r2SCAN+rVV10 gives a Sb atom (bonded to 3 Br) of gaseous antimony tribromide (SbBr3) (isolated-molecule calculation) a bond length Sb-Br of 2.50 Å.